First-principles data

[HISS] near-interface O vacancy with incorporated NH in model 2 of the a-SiO2/a-InGaZnO4 stack, 3.2 Å into the a-InGaZnO4 from interface 1 (remark: one site in one model; the passivant doesn't stay bonded at the defect; includes a wider rearrangement of the stack; the same calculation in HSE06 missed its lab check): Et − Ev (+2/0), a-InGaZnO4 = 1.50 eV